* Sb4S3Te3 in P1, No. 1, Pb_Sb (site 2 of 4), sublattice concentration 1/12: r2SCAN (remark: doubtful: it includes the strain energy of another functional's geometry) substitution energy -0.82 eV
* cadmium zinc selenide CdZnSe2 in P-4m2, No. 115, Al_Zn, sublattice concentration 1/8: LDA (remark: doubtful: it includes the strain energy of another functional's geometry) substitution energy 0.45 eV